{"compound": "K2NaBP2", "space_group": "C2/m", "system": "Ba substituting for K (6-fold site), 1 in 12", "method": "r2SCAN+D3(BJ)", "net magnetic moment of the simulation cell (spin only) [Bohr magnetons]": 1, "largest atomic spin magnetic moment [Bohr magnetons]": 0.102}
{"compound": "Na3Tl2Br5", "space_group": "C2/m, No. 12", "system": "neutral vacancy on the Br sublattice (6-fold site), calculated in a cell of 30 atoms", "method": "DFT-PBEsol", "net magnetic moment of the simulation cell (spin only) [Bohr magnetons]": 1, "largest atomic spin magnetic moment [Bohr magnetons]": 0.118}
{"compound": "MgSc2Pd3", "space_group": "P4/mmm, No. 123", "method": "DFT-HSE06", "V/N [Å³/atom]": 17}
{"compound": "ordered Zr0.75Ti0.25Te2", "space_group": "R-3m, No. 166", "system": "nanosheet, 3 ML", "method": "rVV10", "cleaving energy [J/m^2]": 0.4}
{"compound": "W2Cr2CN3", "space_group": "P-6m2, No. 187", "system": "B atom occupying a C lattice site, 1-in-4 replacement", "method": "vdW-DF", "D(E) averaged from about 0.4 eV below to about 0.4 eV above E_F [states/eV per atom]": 0.547}
{"compound": "cadmium(II) oxide (CdO)", "space_group": "P6_3/mmc, No. 194", "system": "(0001) surface plane, 4.7 Å thin film", "method": "HSE12", "remark": "doubtful: this k-mesh is coarse for a metal", "EA [eV]": 4.0}
{"compound": "(001)-oriented CuGaOS surface", "space_group": "P2_1/c, No. 14", "system": "8.8 Å thin film", "method": "DFT-PBEsol", "ionization potential (IP) [eV]": 5.2}
{"compound": "AuCu3", "space_group": "Pmmm, No. 47", "method": "DFT-r2SCAN", "cell parameter a [Å]": 2.718, "b-axis length [Å]": 3.554, "unit cell dimension c [Å]": 5.409}
{"compound": "tungstic oxide (WO3)", "space_group": "Pbcn, No. 60", "system": "Ti atom occupying a W lattice site, 1-in-8 replacement", "method": "DFT-r2SCAN", "theoretical HOMO-LUMO energy gap ΔE_HL [eV]": 0.000}
{"compound": "ordered Mg0.25Hg0.25Zn0.5Te0.5Se0.5", "space_group": "P1, No. 1", "method": "PET-MAD-S 1.6+D3(BJ) (machine-learned potential)", "incompressibility [GPa]": 49}
{"compound": "NaIBr2", "space_group": "P6_3/mmc, No. 194", "method": "PET-OMat-S (machine-learned potential)", "E_f [eV per atom]": -1.0}
{"compound": "TlAuSe", "space_group": "C2/m, No. 12", "system": "As atom occupying a Se lattice site, 1-in-12 replacement", "method": "DFT-r2SCAN", "cell parameter a [Å]": 10.67, "b-axis length [Å]": 6.785, "unit cell dimension c [Å]": 5.523, "average bond length at the dopant site (2 nearest neighbors) [Å]": 2.422, "lattice volume change on a per-atom basis [%]": -0.385}